Simulation summary

At the RPBE on r2SCAN geometries level, Ti-site Mn in TiSi$_2$ (titanium disilicide) [Cmcm, orthorhombic] (Δμ$_i$ ≤ 0 and vacancy E$_f$ ≥ 0 as the only bounds on the rich limits, no limits from other compounds) (remark: not checked against measurements) shows a heat of solution of bulk manganese at the Ti-rich limit of 1.69 eV and a heat of solution of bulk manganese at the Si-rich limit of 0.31 eV.

According to r2SCAN, Si-site Cd in MoSi$_2$ (moly disilicide) [I4/mmm, tetragonal] (Δμ$_i$ ≤ 0 and vacancy E$_f$ ≥ 0 as the only bounds on the rich limits, no limits from other compounds) (remark: not checked against measurements; may not be converged with the cell's size) has a heat of solution of bulk cadmium at the Mo-rich limit of 2.01 eV and a heat of solution of bulk cadmium at the Si-rich limit of 2.71 eV.

According to optB86b-vdW on r2SCAN geometries, Rh on Mo's site in Mo2C [Pbcn] (remark: not checked against measurements) has a dissolution energy of Rh with elemental bulk Rh and Mo as reference states of 0.96 eV.

According to r2SCAN, interstitial In in amorphous Zn$_2$SiO$_4$ (q = +3 e, Fermi level in mid-gap, arithmetic mean over the global-minimum sites of the cells) (remark: not checked against measurements; a learned potential made the glass) has an insertion energy relative to bulk In of -0.98 eV and a solution energy relative to a free In atom of -3.38 eV.

At the RPBE on r2SCAN geometries level, Nb-site Ir in NbN (niobium(III) nitride) [P-6m2, hexagonal] (Δμ$_i$ ≤ 0 and vacancy E$_f$ ≥ 0 as the only bounds on the rich limits, no limits from other compounds) (remark: not checked against measurements) shows a heat of solution of bulk iridium at the Nb-rich limit of 4.36 eV and a heat of solution of bulk iridium at the N-rich limit of 2.45 eV.

At the RPBE on r2SCAN geometries level, Ni-site Be in NiSi$_2$ (nickel disilicide) [Fm-3m, cubic] (Δμ$_i$ ≤ 0 and vacancy E$_f$ ≥ 0 as the only bounds on the rich limits, no limits from other compounds) (remark: not checked against measurements) shows a heat of solution of bulk beryllium at the Ni-rich limit of 1.94 eV and a heat of solution of bulk beryllium at the Si-rich limit of 1.00 eV.

At the PBEsol on r2SCAN geometries level, Al-site Re in RuAl (ruthenium monoaluminide) [Pm-3m, cubic] (Δμ$_i$ ≤ 0 and vacancy E$_f$ ≥ 0 as the only bounds on the rich limits, no limits from other compounds) (remark: not checked against measurements) shows a heat of solution of bulk rhenium at the Ru-rich limit of -0.25 eV and a heat of solution of bulk rhenium at the Al-rich limit of 1.00 eV.

At the r2SCAN level, N-site Be in TaN (tantalum(III) nitride) [P-6m2, hexagonal] (remark: not checked against measurements; may not be converged with the cell's size) shows a solution energy of Be relative to bulk Be and N$_2$ of 6.62 eV.

At the PBEsol on r2SCAN geometries level, Si-site Ta in Ni$_2$Si (dinickel silicide) [Pnma, orthorhombic] (Δμ$_i$ ≤ 0 and vacancy E$_f$ ≥ 0 as the only bounds on the rich limits, no limits from other compounds) (remark: not checked against measurements) shows a heat of solution of bulk tantalum at the Ni-rich limit of -0.06 eV and a heat of solution of bulk tantalum at the Si-rich limit of 1.81 eV.

According to r2SCAN, a Re interstitial defect in WC (tungsten monocarbide) [P-6m2, hexagonal] (remark: not checked against measurements) has a heat of solution of Re from bulk rhenium of 11.62 eV.